Computed values

Q: What does PBEsol on HSE06 geometries give for a boron-site vacancy (V_B) in zinc blende BN (charge -1, spin 1, about Cs symmetry, nucleus: B with 4 N at 1.51 to 1.58 Å, 1.51 Å from the atom with the most spin, mean of 2 alike) (remark: not a gapped ground state in this method)?
A: The ¹¹B Fermi contact term A_iso is -5.70 MHz, the axial part b of the boron-11 hyperfine tensor (where A∥ = a + 2b) is 1.09 MHz, the e²qQ/h for ¹¹B is -0.55 MHz and the atomic spin population (Voronoi partitioning) is 0.000 electrons.